DFT results

LDA gives a 2D form of TiSnS₃Se (+1% biaxial strain in its plane) a calculated VBM–CBM gap of 0.00 eV.

LDA predicts that Co₄TiAl₃ [Im-3m, no. 229] (on the lattice of Co4Al3Fe) has a calculated VBM–CBM gap of 0.00 eV.